DFT results

ωB97M-V/SMD//B3LYP-D4 with no outer waters and a literature proton hydration energy run on aqueous-phase deprotonation [In(C6H5O2)(H2O)5]²⁺ → [In(C6H4O2)(H2O)4]⁺ + H⁺ + H2O, ligand, in any protonation state: catecholate (remark: this method missed its lab check; the method's mean absolute error on like measurements is 4.1 log units) finished: pKa value at 25 °C = -4.3, standard reaction free energy ΔG° at 25 °C = -24.4 kJ mol⁻¹
ωB97M-V/C-PCM//B3LYP-D4 with no outer waters and a literature proton hydration energy run on aqueous protolytic equilibrium [Pt(OH)2(H2O)4]²⁺ ⇄ [Pt(OH)3(H2O)3]⁺ + H⁺ (remark: the same calculation in ωB97M-V/SMD missed its lab check) finished: pKa value at 25 °C = -15.3
PBE0-D3(BJ)/SMD//B3LYP-D4 with no outer waters and a literature proton hydration energy run on dissociation of [RuF2(H2O)4]⁺ into [RuF2(OH)(H2O)3] and H⁺ in aqueous solution (remark: the same calculation in ωB97M-V/SMD missed its lab check; the method's mean absolute error on like measurements is 4.1 log units) finished: pKa value at 25 °C = 4.2
r2SCAN-D4/SMD//B3LYP-D4 with no outer waters and a literature proton hydration energy run on solution-phase equilibrium [WO2(C3H2O4)(OH)(H2O)]⁻ ⇄ [WO2(C3H2O4)(OH)2]²⁻ + H⁺ (solvent: water), ligand, in any protonation state: malonate (remark: the same calculation in ωB97M-V/SMD missed its lab check; the method's mean absolute error on like measurements is 4.0 log units) finished: pKa value at 25 °C = 5.4